DFT results

- pristine monoclinic HfO₂(1̄11), O atom (bonded to C, and to Hf of the surface; O-C 1.29 Å, O-surface Hf 2.13 Å) of intact adsorbed CoCp(CO)2, θ = 0.76 nm⁻²: PBEsol ΔSCF on r2SCAN+rVV10 geometries (remark: not checked against measurements) core-level O 1s binding-energy shift (relative to O bonded to C in gaseous CoCp(CO)2) -2.71 eV
- tetragonal SrTiO₃ [I4/mcm, #140], vanadium replacing titanium, charge +1, atom: O with 1 V at 1.79 Å, 1 Ti at 2.15 Å and 4 Sr at 2.70 to 2.85 Å, 1.8 Å from the defect: r2SCAN ΔSCF (remark: such values missed their lab check) oxygen 1s core-electron binding energy minus its value at the same site in the defect-free lattice 0.43 eV, O 1s BE shift referenced to the mean over O sites in the pristine host 0.43 eV, initial-state O 1s binding-energy shift with respect to the corresponding site in the pristine crystal 0.70 eV, core-hole screening component of the oxygen 1s XPS chemical shift vs. the same crystallographic site in the defect-free crystal -0.27 eV
- HfO₂/SiO₂ gate stack on Si₀.₅Ge₀.₅(001) biaxially strained to Si, O atom (bonded to 2 Si at 1.61 to 1.70 Å with an angle of 161°; 1.7 Å from the defect's centre; at the Si0.5Ge0.5/SiO2 interface at the channel's lower face) at a Si dangling bond (backed by one Ge, one O and one Si) (charge -1; at the Si0.5Ge0.5/SiO2 interface at the channel's lower face) in a stack: PBEsol ΔSCF on HSE06 geometries (remark: atoms' shifts narrowly missed their lab check; one small model of the interface; the alloy is an ordered stand-in) O 1s core-level shift relative to the same atom in the defect-free structure -0.86 eV, O 1s initial-state shift referenced to the same atom without the defect -0.64 eV, final-state (screening) contribution to the O 1s binding energy shift relative to the same atom in the defect-free structure -0.22 eV
- a-HfO₂/a-InGaZn₄O₇ stack, O atom (bonded to 1 Ga at 1.85 Å, 2 Zn at 1.91 to 2.08 Å and 1 In at 2.40 Å; 2.4 Å from the defect's centre; 3.5 Å into the amorphous InGaZn4O7 from the interface) at an O vacancy (charge +2; 2.7 Å into the amorphous InGaZn4O7 from the interface) in a stack: r2SCAN ΔSCF on HSE06 geometries (remark: atoms' shifts narrowly missed their lab check; one small model of the interface; includes a wider rearrangement of the stack) O 1s CLS vs. mean BE inside defect-free a-InGaZn₄O₇ 0.71 eV
- pristine W(110), O atom (bonded to H and S) of intact adsorbed MeSO3H, θ = 0.88 nm⁻²: PBEsol ΔSCF on r2SCAN+rVV10 geometries (remark: not checked against measurements; at best metastable, as a reacted form is lower) core-level O 1s binding-energy shift (relative to O bonded to H and S in gaseous MeSO3H, after adding the adsorbate-free surface's work function) -2.17 eV
- amorphous In-Ga-Zn-O (In:Ga:Zn = 3:2:1), O atom (neighbours Ga at 1.81 Å (which has 4 O), Zn at 2.06 Å (5 O), In at 2.23 Å (6 O), In at 2.31 Å (6 O); 2.72 Å from the defect) at an O vacancy (charge +2; the missing O was bonded to 1 In, 2 Ga and 1 Zn; nearest metals Zn at 2.4 Å, Ga at 2.5 Å, In at 2.8 Å, Ga at 2.9 Å and Ga at 3.5 Å): r2SCAN ΔSCF (remark: not checked against measurements; a learned potential made the glass; without the cell's charged background, about 0.2 eV higher per unit of positive charge) oxygen 1s core-level binding energy minus its mean value in the film without defects 0.65 eV
- amorphous In-Ga-Zn oxide (In:Ga:Zn = 1:3:6), O atom (neighbours Zn at 1.95 Å (which has 4 O), Zn at 1.96 Å (4 O), Zn at 2.01 Å (4 O), Zn at 2.11 Å (4 O); 2.0 Å from the defect) at an O vacancy (charge +2; the missing O was bonded to 1 Ga and 3 Zn; nearest metals Zn at 2.0 Å, Zn at 2.1 Å, Zn at 2.1 Å, Ga at 2.5 Å and Zn at 3.2 Å): HSE06 ΔSCF on r2SCAN geometries (remark: not checked against measurements; a learned potential made the glass; without the cell's charged background, about 0.2 eV higher per unit of positive charge) oxygen 1s core-level binding energy minus its mean value in the film without defects 0.19 eV
- a-SiO₂/a-InGaZnO₄ stack, O atom (bonded to 1 Si at 1.63 Å and 2 In at 2.10 to 2.47 Å; 2.9 Å from the defect's centre; 1.5 Å into the amorphous InGaZnO4 from the interface) at an O vacancy with added N (charge 0; spin moment 1 μB; 1.3 Å into the amorphous InGaZnO4 from the interface) in a stack: HSE06 ΔSCF (remark: atoms' shifts narrowly missed their lab check; one small model of the interface; the mean of any spin-split line) O 1s CLS vs. mean BE inside defect-free a-InGaZnO₄ -0.40 eV
- O-covered Mo(110) (0.50 ML, threefold sites, 2×1), O atom (bonded to C, and to 2 Mo of the surface; one of 2 alike) of intact adsorbed tricarbonyl(1,3-cyclohexadiene)ruthenium, θ = 0.89 nm⁻²: r2SCAN ΔSCF on r2SCAN+rVV10 geometries (remark: not checked against measurements; a bond of the surface opens) core-level O 1s binding-energy shift (relative to O bonded to C in gaseous Ru(chd)(CO)3, after adding the adsorbate-free surface's work function) -2.63 eV, initial-state part of the O 1s shift (relative to O bonded to C in gaseous Ru(chd)(CO)3, after adding the adsorbate-free surface's work function) 0.40 eV, final-state (screening) part of the O 1s shift (relative to O bonded to C in gaseous Ru(chd)(CO)3, after adding the adsorbate-free surface's work function) -3.03 eV
- amorphous In-Ga-Zn-O (In:Ga:Zn = 2:3:1), O atom (neighbours Ga at 1.83 Å (which has 4 O), Zn at 1.89 Å (5 O), In at 2.16 Å (5 O); 2.97 Å from the defect) at an O vacancy (charge 0; the missing O was bonded to 2 In and 1 Ga; nearest metals Ga at 1.5 Å, In at 2.4 Å, In at 2.5 Å, Zn at 2.9 Å and Ga at 2.9 Å): LAK ΔSCF on r2SCAN geometries (remark: not checked against measurements; a learned potential made the glass) oxygen 1s core-level binding energy minus its mean value in the film without defects -0.75 eV
- HfZrO4 [Pc], Ti on Hf's site next to interstitial H, polar orthorhombic phase, Hf and Zr in alternate (001) planes, charge +1, atom: O with 1 H at 0.97 Å, 1 Ti at 2.12 Å, 1 Hf at 2.29 Å and 1 Zr at 2.39 Å, 1.0 Å from the defect: HSE06 ΔSCF on r2SCAN geometries (remark: such values missed their lab check) oxygen 1s core-electron binding energy minus its value at the same site in the defect-free lattice 2.29 eV, O 1s BE shift referenced to the mean over O sites in the pristine host 2.05 eV
- a-Si₃N₄ with 4.3 F/nm² and 4.3 NH/nm², O atom (bonded to N of the surface) of reacted O3 (split into O (on N) and O2 (on Si)), θ = 0.86 nm⁻²: HSE06 ΔSCF on r2SCAN+rVV10 geometries (remark: not checked against measurements; one small patch, and a learned potential made the glass; the surface is metastable, as it has a lower form; other products may be lower; less sure, as electrons probably drifted into a level that the hole pulls down) BE(O 1s) − BE(O 1s, O bonded to O in O₃ gas) -3.96 eV
- clean GaAs(110) surface, O atom (in CH3O; bonded to C, and to Ga of the surface) of the adsorbed product of the step MeOH → OMe* + H* (MeOH dissociates at a bond to H), θ = 0.74 nm⁻²: PBEsol ΔSCF on r2SCAN+rVV10 geometries (remark: not checked against measurements; the product may have lower forms) O 1s core-level shift (CLS) with respect to O bonded to H and C in gas-phase MeOH -3.90 eV
- monoclinic Ga₂O₃, defect pair of indium replacing gallium and tin replacing gallium, charge +1, on the Ga site with 6 O at 1.94 to 2.07 Å, atom: O with 2 Ga at 1.89 to 2.12 Å, 1 Sn at 2.10 Å and 1 In at 2.19 Å, 2.1 Å from the defect: HSE06 ΔSCF on r2SCAN geometries (remark: such values missed their lab check) oxygen 1s core-electron binding energy minus its value at the same site in the defect-free lattice 0.65 eV, O 1s BE shift referenced to the mean over O sites in the pristine host 0.75 eV
- amorphous Al2O3 between Mo(110) electrodes with 6.2 more O per nm², O atom (bonded to 4 Al at 1.84 to 2.08 Å; 2.5 Å from the defect's centre; 4.4 Å into the amorphous Al2O3 from the electrode's outer plane) at an O vacancy (3.7 Å into the amorphous Al2O3 from the electrode's outer plane) in a stack: LAK ΔSCF on r2SCAN geometries (remark: atoms' shifts narrowly missed their lab check; one small model of the interface; the stack has a lower, rebuilt form) O 1s core-level shift relative to the same atom in the defect-free structure 0.04 eV
- pristine Pt(111), O atom (bonded to Ru, and to Pt of the surface; one of 3 alike) of intact adsorbed RuO4, θ = 0.94 nm⁻²: PBEsol ΔSCF on r2SCAN+rVV10 geometries (remark: not checked against measurements) BE(O 1s) + Φ(adsorbate-free surface) − BE(O 1s, O bonded to Ru in RuO₄ gas) -3.58 eV
- amorphous Ga-Zn oxide (Ga:Zn = 1:5), O atom (neighbours Ga at 1.88 Å (which has 4 O), Zn at 1.93 Å (4 O), Zn at 2.09 Å (4 O), Zn at 2.10 Å (4 O); 1.54 Å from the defect) at an O vacancy (charge +2; the missing O was bonded to 1 Ga and 3 Zn; nearest metals Zn at 1.8 Å, Zn at 2.1 Å, Zn at 2.3 Å, Ga at 2.5 Å and Zn at 3.2 Å): LAK ΔSCF on r2SCAN geometries (remark: not checked against measurements; a learned potential made the glass; without the cell's charged background, about 0.2 eV higher per unit of positive charge) oxygen 1s core-level binding energy minus its mean value in the film without defects 0.64 eV
- SiO₂/Si(001) system with nitrogen incorporation, O atom (bonded to 2 Si at 1.61 to 1.65 Å with an angle of 148°; 1.9 Å from the defect's centre; 0.3 Å into the amorphous SiO2 from the interface) at a regular Si-Si bond with added H and OH (charge 0; 1.0 Å into the Si from the interface) in a stack: PBEsol ΔSCF on HSE06 geometries (remark: atoms' shifts narrowly missed their lab check; one small model of the interface) O 1s core-level shift relative to the same atom in the defect-free structure 0.15 eV, O 1s initial-state shift referenced to the same atom without the defect -0.02 eV, final-state (screening) contribution to the O 1s binding energy shift relative to the same atom in the defect-free structure 0.17 eV
- fluorinated rutile SnO2(110), with 4.7 terminal F and 4.7 bridging F per nm², O atom (in Cl2MoO2; bonded to Mo, and to Sn of the surface) of reacted MoO2Cl2 (turned into Cl2FMoO2 (with F from the slab, on F and Sn)), coverage 0.78 per nm²: PBEsol ΔSCF on r2SCAN+rVV10 geometries (remark: not checked against measurements; other products may be lower) ΔBE(O 1s) vs. O bonded to Mo in MoO₂Cl₂(g) -1.24 eV
- amorphous Al2O3 with 7.2 F per nm², O atom (bonded to H and O; donating an H bond to F) of intact adsorbed H2O2, coverage 0.90 per nm²: r2SCAN ΔSCF on r2SCAN+rVV10 geometries (remark: not checked against measurements; one small patch, and a learned potential made the glass; the surface is metastable, as it has a lower form; a bond of the surface opens; less sure, as electrons probably drifted into a level that the hole pulls down) O 1s core-level shift with respect to O bound to H and another O in gaseous H₂O₂ 0.28 eV, final-state effect on the O 1s CLS relative to gaseous H₂O₂ (O bonded to H and O) -1.32 eV
- gallium zinc oxide (amorphous, 1 Ga per 1 Zn), O atom (neighbours Ga at 1.83 Å (which has 4 O), Ga at 1.84 Å (4 O), Zn at 1.97 Å (3 O); 3.55 Å from the defect) at an O vacancy with one H 2.8 Å away (charge -1; as H on metal; the missing O was bonded to 2 Ga and 1 Zn; the metals nearest to the vacant site are Ga at 1.5 Å, Zn at 1.9 Å, Ga at 2.1 Å, Zn at 3.3 Å and Ga at 3.4 Å): HSE06 ΔSCF on r2SCAN geometries (remark: not checked against measurements; a learned potential made the glass; metals trap two of the electrons; without the cell's charged background, about 0.2 eV higher per unit of positive charge) oxygen 1s core-level binding energy minus its mean value in the film without defects 0.01 eV
- pristine Cu(111), O atom (in OH; bonded to H, and to 3 Cu of the surface) of the adsorbed product of the step H2O → OH* + H* (H2O dissociates at a bond to H), θ = 1.14 nm⁻²: RPBE ΔSCF on r2SCAN+rVV10 geometries (remark: not checked against measurements; the product may have lower forms) XPS chemical shift of O 1s vs. O bonded to 2 H in H₂O(g) (adsorbate-free surface work function added) -4.09 eV
- amorphous InGaZnO₄ bearing 6.9 OH groups per square nanometer, O atom (in Cl2HHfO; bonded to H and Hf, and to Ga of the surface; donating an H bond to O) of the adsorbed product of the step O-HfCl3* + H2O → O-HfCl2(OH)* + HCl (earlier: HfCl4 binds at O-H and loses Cl as HCl), θ = 0.86 nm⁻²: r2SCAN ΔSCF on r2SCAN+rVV10 geometries (remark: not checked against measurements; one small patch, and a learned potential made the glass; the surface is metastable, as it has a lower form; the product may have lower forms) O 1s XPS peak shift in binding energy, referenced to O with 2 bonded H neighbours in H₂O vapour -4.02 eV, O 1s CLS in the initial-state approximation, relative to O bonded to 2 H in an isolated H₂O molecule -0.71 eV, screening term in ΔEB(O 1s) relative to O bound to 2 H in H₂O(g) -3.31 eV
- α-quartz GeO₂ [P3₁21, #152], defect pair of a germanium vacancy and a hydrogen interstitial defect, charge -3, atom: O with 1 H at 1.06 Å and 1 Ge at 1.72 Å, 1.1 Å from the defect: r2SCAN ΔSCF (remark: such values missed their lab check; an unsure alignment) O 1s core-level shift (CLS) referenced to the ideal bulk crystal -2.35 eV, initial-state contribution to the O 1s core-level shift relative to the perfect crystal -2.59 eV
- indium gallium oxide (amorphous, 1 In per 5 Ga), O atom (of a hydroxyl; neighbours Ga at 1.93 Å (which has 4 O), Ga at 2.03 Å (5 O), In at 2.46 Å (6 O); H at 0.997 Å; 1.0 Å from the defect) at interstitial H (charge +1; as a hydroxyl; nearest metals Ga at 2.5 Å, In at 2.6 Å, Ga at 2.6 Å, Ga at 2.7 Å and In at 2.8 Å): LAK ΔSCF on r2SCAN geometries (remark: a learned potential made the glass; without the cell's charged background, about 0.2 eV higher per unit of positive charge) oxygen 1s core-level binding energy minus its mean value in the film without defects 2.01 eV
- amorphous Ga-Zn oxide (Ga:Zn = 2:1), O atom (neighbours Ga at 1.86 Å (which has 4 O), Ga at 1.87 Å (4 O), Ga at 1.91 Å (4 O)), defect-free, quenched sample 7: HSE06 ΔSCF on r2SCAN geometries (remark: not checked against measurements; a learned potential made the glass) oxygen 1s core-level binding energy minus its mean value in the film without defects 0.39 eV
- amorphous HfO₂ layer between (001)-oriented TiN electrodes, O atom (bonded to 2 Hf at 1.92 to 2.01 Å with an angle of 130°; 2.6 Å from the defect's centre; 4.2 Å into the amorphous HfO2 from the electrode's outer plane) at F on O's site (2.0 Å into the amorphous HfO2 from the electrode's outer plane) in a stack: r2SCAN ΔSCF (remark: atoms' shifts narrowly missed their lab check; one small model of the interface; the stack has a lower, rebuilt form; the shift's zero is unsure by a few tenths of an eV) O 1s XPS peak shift toward higher binding energy relative to the mean line of defect-free a-HfO₂ at 3–5.5 Å from the metal -0.45 eV
- a-HfO₂/a-InGa₃Zn₂O₈ stack, O atom (bonded to 1 H at 0.97 Å and 2 Ga at 1.91 to 1.98 Å; bonded to the added H; 3.5 Å into the amorphous InGa3Zn2O8 from the interface) at an O vacancy with added 2 H (charge +2; 5.9 Å into the amorphous InGa3Zn2O8 from the interface) in a stack: HSE06 ΔSCF (remark: atoms' shifts narrowly missed their lab check; one small model of the interface; includes a wider rearrangement of the stack; atoms move off their sites; the passivant doesn't stay bonded at the defect) O 1s CLS vs. mean BE inside defect-free a-InGa₃Zn₂O₈ 1.57 eV
- SiO₂-covered 4H-SiC(11̄00), O atom (bonded to 2 Si at 1.61 to 1.62 Å with an angle of 146°; 5.2 Å from the defect's centre; 6.0 Å into the amorphous SiO2 from the other interface) at an O vacancy (charge 0; 4.6 Å into the amorphous SiO2 from the interface) in a stack: HSE06 ΔSCF (remark: atoms' shifts narrowly missed their lab check; one small model of the interface) O 1s CLS vs. mean BE inside defect-free a-SiO₂ 0.01 eV
- gallium zinc oxide (amorphous, 1 Ga per 2 Zn), O atom (of a hydroxyl; neighbours Ga at 1.89 Å (which has 4 O), Zn at 2.03 Å (4 O); H at 0.969 Å; 0.97 Å from the defect) at interstitial H (charge -1; as a hydroxyl; nearest metals Ga at 2.5 Å, Zn at 2.6 Å, Ga at 2.7 Å, Zn at 2.7 Å and Zn at 2.7 Å): LAK ΔSCF on r2SCAN geometries (remark: a learned potential made the glass; metals trap two of the electrons, and in HSE06 such forms are almost never as stable as charge +1; without the cell's charged background, about 0.2 eV higher per unit of positive charge) oxygen 1s core-level binding energy minus its mean value in the film without defects 1.58 eV
- amorphous SiO2 with 2.1 OSiMe3 and 2.1 OH per nm², O atom (in C4H13HfO4; bonded to H, C and Hf) of reacted Hf(OMe)4 (turned into C4H13HfO4 (with H from the slab, on O)), coverage 0.69 per nm²: r2SCAN ΔSCF on r2SCAN+rVV10 geometries (remark: not checked against measurements; one small patch, and a learned potential made the glass; the surface is metastable, as it has a lower form; other products may be lower) O 1s core-level shift with respect to O bound to C and Hf in gaseous hafnium tetramethoxide 1.58 eV, initial-state part of the O 1s shift (relative to O bonded to C and Hf in gaseous Hf(OMe)4) 1.68 eV, final-state (screening) part of the O 1s shift (relative to O bonded to C and Hf in gaseous Hf(OMe)4) -0.10 eV
- m-ZrO₂, defect pair of magnesium replacing zirconium and titanium replacing zirconium, charge -2, atom: O with 1 Ti at 1.80 Å, 1 Mg at 2.10 Å and 1 Zr at 2.17 Å, 1.8 Å from the defect: PBEsol ΔSCF on r2SCAN geometries (remark: such values missed their lab check) oxygen 1s core-electron binding energy minus its value at the same site in the defect-free lattice -0.39 eV, O 1s BE shift referenced to the mean over O sites in the pristine host -0.61 eV